## AgMo5 in P2/m, monoclinic
GGA-PBE results
DOS within ~0.2 eV of E_F: 0.649 states/eV per atom

## anti-Th3P4-type La4Sb3
r²SCAN results
DOS within ~0.4 eV of E_F: 0.921 states/eV per atom